DFT results

[RPBE] diffusive transport of boron along the Cu(111)/TiN(111) coincidence interface (TiN terminated by Ti), commensurate 4:3 interface supercell, rotated 30°, TiN strained -2.4%/-2.4% (remark: the same calculation in r2SCAN missed its lab check; an idealized interface): sum of migration energy along [-101] and any defect formation energy = 0.63 eV, sum of migration energy along [1-21] and any defect formation energy = 0.63 eV, change in diffusion activation energy from bulk to boundary (direction of lowest activation energy) = -0.25 eV, Q_gb,min − Q_bulk + E_seg = -1.50 eV
[RPBE] Ta self-diffusion along the Σ11 (332)[1-10] symmetric tilt grain boundary in bcc Ta (remark: the same calculation in r2SCAN missed its lab check): sum of migration energy along [1-10] and any defect formation energy = 2.61 eV, sum of migration energy along [11-3] and any defect formation energy = 2.05 eV, change in diffusion activation energy from bulk to boundary (direction of lowest activation energy) = -1.53 eV
[DFT (PBEsol)] diffusion of platinum in bulk iridium (remark: the same calculation in r2SCAN missed its lab check): overall diffusion activation energy (migration plus any defect formation) = 4.53 eV
[DFT (PBEsol)] cobalt interfacial diffusion at the coincidence-lattice interface of Cu(111) against Si3N4(0001) in its β phase, commensurate 9:1 interface supercell, rotated 0°, Si3N4 strained -0.3%/-0.3% (remark: the same calculation in r2SCAN missed its lab check; an idealized interface): sum of migration energy along [-101] and any defect formation energy = 2.42 eV, sum of migration energy along [1-21] and any defect formation energy = 2.42 eV, change in diffusion activation energy from bulk to boundary (direction of lowest activation energy) = 0.06 eV, Q_gb,min − Q_bulk + E_seg = -0.39 eV
[r2SCAN meta-GGA] diffusion of Bi along the Rh(111)–α-Al2O3(0001) coincidence boundary, Al2O3 being Al-terminated, commensurate 3:1 interface supercell, rotated 30°, Al2O3 strained -2.2%/-2.2% (remark: this method missed its lab check; an idealized interface; the cell's two interfaces act on each other across the thin layer): sum of migration energy along [-101] and any defect formation energy = 2.31 eV, sum of migration energy along [1-21] and any defect formation energy = 2.31 eV, change in diffusion activation energy from bulk to boundary (direction of lowest activation energy) = -0.87 eV, Q_gb,min − Q_bulk + E_seg = -2.20 eV
[DFT (PBEsol)] intergranular diffusion of Ca along the Σ5 (210)[001] symmetrical tilt boundary in fcc Rh (remark: the same calculation in r2SCAN missed its lab check): sum of migration energy along [001] and any defect formation energy = 3.02 eV, sum of migration energy along [1-20] and any defect formation energy = 3.29 eV
[RPBE] Si diffusion along the Σ11 (113)[1-10] symmetric tilt grain boundary in bcc Mo (remark: the same calculation in r2SCAN missed its lab check): sum of migration energy along [1-10] and any defect formation energy = 1.72 eV, sum of migration energy along [33-2] and any defect formation energy = 3.14 eV, change in diffusion activation energy from bulk to boundary (direction of lowest activation energy) = -2.06 eV, Q_gb,min − Q_bulk + E_seg = -3.32 eV
[RPBE] W diffusion along the Σ13 (31-40)[0001] symmetric tilt grain boundary in hcp Ru (remark: the same calculation in r2SCAN missed its lab check): sum of migration energy along [0001] and any defect formation energy = 2.83 eV, sum of migration energy along [5-720] and any defect formation energy = 2.90 eV
[r2SCAN meta-GGA] H diffusion along the coincidence interface of Mo(110) with N-terminated TiN(111), commensurate 14:13 interface supercell, rotated 0.8°, TiN strained 0.2%/-2.7% (remark: this method missed its lab check; an idealized interface): sum of migration energy along [-111] and any defect formation energy = 0.71 eV, sum of migration energy along [1-12] and any defect formation energy = 0.71 eV, change in diffusion activation energy from bulk to boundary (direction of lowest activation energy) = 0.54 eV, Q_gb,min − Q_bulk + E_seg = -0.21 eV
[r2SCAN meta-GGA] grain boundary diffusion of Ti along the Σ3(112)[1-10] symmetric tilt boundary of fcc Al (remark: this method missed its lab check): sum of migration energy along [1-10] and any defect formation energy = 1.67 eV, sum of migration energy along [11-1] and any defect formation energy = 2.00 eV, change in diffusion activation energy from bulk to boundary (direction of lowest activation energy) = -0.65 eV, Q_gb,min − Q_bulk + E_seg = -0.84 eV
[DFT (PBEsol)] Si diffusion along the coincidence interface of Ru(0001) with Si-terminated 3C-SiC(111), matched at 4:3 surface cells, rotated by 30°, SiC strained by 1.4% and 1.4% (remark: the same calculation in r2SCAN missed its lab check; an idealized interface): sum of migration energy along [2-1-10] and any defect formation energy = 3.15 eV, sum of migration energy along [01-10] and any defect formation energy = 3.15 eV, change in diffusion activation energy from bulk to boundary (direction of lowest activation energy) = -1.47 eV, Q_gb,min − Q_bulk + E_seg = -1.87 eV
[rev-vdW-DF2] diffusion of magnesium in bulk copper (remark: the same calculation in r2SCAN missed its lab check): overall diffusion activation energy (migration plus any defect formation) = 1.68 eV
[RPBE] N diffusion along the [1-210] symmetric tilt boundary with a (10-11) boundary plane in hcp Ti (remark: the same calculation in r2SCAN missed its lab check): sum of migration energy along [1-210] and any defect formation energy = 2.00 eV, sum of migration energy along [10-1-2] and any defect formation energy = 2.27 eV, change in diffusion activation energy from bulk to boundary (direction of lowest activation energy) = -0.30 eV, Q_gb,min − Q_bulk + E_seg = -0.35 eV
[RPBE] Ag diffusion along the coincidence interface of Cu(111) with N-terminated wurtzite AlN(000-1), commensurate 13:9 interface supercell, rotated 13.9°, AlN strained -2.2%/-2.2% (remark: the same calculation in r2SCAN missed its lab check; an idealized interface; the cell's two interfaces act on each other across the thin layer): sum of migration energy along [-101] and any defect formation energy = 0.82 eV, sum of migration energy along [1-21] and any defect formation energy = 0.82 eV, change in diffusion activation energy from bulk to boundary (direction of lowest activation energy) = -0.75 eV, Q_gb,min − Q_bulk + E_seg = -1.03 eV
[DFT (PBEsol)] B diffusion along the coincidence interface of Cu(111) with Ta-terminated WC-type TaN(0001), matched at 4:3 surface cells, rotated by 30°, TaN strained by -0.6% and -0.6% (remark: the same calculation in r2SCAN missed its lab check; an idealized interface; may depend on the cell's width): sum of migration energy along [-101] and any defect formation energy = 0.44 eV, sum of migration energy along [1-21] and any defect formation energy = 0.44 eV, change in diffusion activation energy from bulk to boundary (direction of lowest activation energy) = -0.54 eV, Q_gb,min − Q_bulk + E_seg = -1.95 eV
[r2SCAN meta-GGA] Pd diffusion along the coincident-site Ir(111)/SiO2(0001) heterointerface (O-terminated α-quartz SiO2), commensurate 13:4 interface supercell, rotated 13.9°, SiO2 strained -0.4%/-0.4% (remark: this method missed its lab check; an idealized interface): sum of migration energy along [-101] and any defect formation energy = 2.07 eV, sum of migration energy along [1-21] and any defect formation energy = 2.07 eV, change in diffusion activation energy from bulk to boundary (direction of lowest activation energy) = -2.09 eV, Q_gb,min − Q_bulk + E_seg = -3.01 eV